Q: What does r2SCAN give for S on the O site complexed with Li on the Ga site in monoclinic Ga2O3 (charge -2, on the O site with 3 Ga at 1.84 to 1.94 Å and the Ga site with 4 O at 1.84 to 1.87 Å)?
A: The mean Bader charge on 3 O atoms at 2.3 Å from the defect centre is -1.33 e, the mean Bader charge on 2 Ga atoms at 2.9 Å from the defect centre is 1.85 e, the mean Bader charge on 2 Ga atoms at 3.0 Å from the defect centre is 1.90 e, the mean Bader charge on 2 O atoms at 3.1 Å from the defect centre is -1.30 e, the mean Bader charge on 2 Ga atoms at 3.7 Å from the defect centre is 1.90 e and the mean Bader charge on 2 Ga atoms at 3.8 Å from the defect centre is 1.98 e.

Q: What does r2SCAN on r2SCAN+rVV10 geometries give for an O atom (bonded to C, and to Zr of the surface) of intact adsorbed MeCHO on hydroxylated m-ZrO2(-111) slab with 4.5 bridge-bonded OH per nm² of surface (coverage 0.75 per nm²) (remark: a bond of the surface opens)?
A: The Bader charge on O in the ground state is -1.27 e, the atoms-in-molecules (AIM) charge on O with the core vacancy present and its charge counted is -0.74 e and the screening electrons gained by the adsorbate with the core hole (Bader count, which overstates charge transfer) is 0.31.

Q: What does r2SCAN on r2SCAN+rVV10 geometries give for a surface O atom (bonded to 2 Al, and to Si of the adsorbate; 0.1 Å above the adsorbate-free surface's top heavy atom) beside reacted SiMe3Cl (split into C3H9Si (on O) and Cl (on Al)) on pristine surface of amorphous Al2O3 (coverage 0.90 per nm²) (remark: one small patch, and a learned potential made the glass; other products may be lower)?
A: The Bader charge on O in the ground state is -1.67 e and the atoms-in-molecules (AIM) charge on O with the core vacancy present and its charge counted is -0.96 e.

Q: What does r2SCAN on r2SCAN+rVV10 geometries give for a surface O atom (bonded to Si, and to V of the adsorbate; accepting an H bond from O; 0.6 Å below the adsorbate-free surface's top heavy atom; one of 2 alike) beside the adsorbed product of the step O-H* + O-VOCl2* → (O)2VOCl* + HCl (earlier: VOCl3 binds at O-H and loses Cl as HCl) on amorphous SiO2 surface at a coverage of 4.1 OH per nm² (coverage 0.69 per nm²) (remark: one small patch, and a learned potential made the glass; the surface is metastable, as it has a lower form; the product may have lower forms)?
A: The Bader charge on O in the ground state is -1.31 e and the atoms-in-molecules (AIM) charge on O with the core vacancy present and its charge counted is -0.80 e.

Q: What does r2SCAN on r2SCAN+rVV10 geometries give for a surface O atom (bonded to 2 Hf; level with the adsorbate-free surface's top heavy atom) beside intact adsorbed iPrOH on bare (001) surface of monoclinic HfO2 (coverage 0.95 per nm²) (remark: the surface is metastable, as it has a lower form; at best metastable, as a reacted form is lower; a bond of the surface opens)?
A: The Bader charge on O in the ground state is -1.24 e and the atoms-in-molecules (AIM) charge on O with the core vacancy present and its charge counted is -0.74 e.

Task: estimate the r2SCAN result for La on the Zr site complexed with Ga on the Hf site in ordered Hf0.5Zr0.5O2 in Pc (polar orthorhombic phase, Hf and Zr in alternate (001) planes, charge -2, atom: O with 1 Hf at 2.03 Å and 2 Zr at 2.11 to 2.12 Å, 2.7 Å from the defect).
Answer: ground-state Bader charge of O -1.29 e and Bader charge difference Δq of O (defective minus pristine crystal) 0.05 e

Task: estimate the r2SCAN on r2SCAN+rVV10 geometries result for a surface O atom (bonded to 4 La; 0.7 Å below the adsorbate-free surface's top heavy atom) beside intact adsorbed aniline on bare (0001)-oriented slab of hexagonal La2O3 (coverage 0.83 per nm²).
Answer: Bader charge on O in the ground state -1.36 e

Task: estimate the r2SCAN result for a Hf-site vacancy complexed with P on the Si site in zircon-type HfO4Si (charge -3, atom: O with 1 Si at 1.58 Å and 1 Hf at 2.05 Å, 2.2 Å from the defect).
Answer: ground-state Bader charge of O -1.44 e and Bader charge difference Δq of O (defective minus pristine crystal) 0.04 e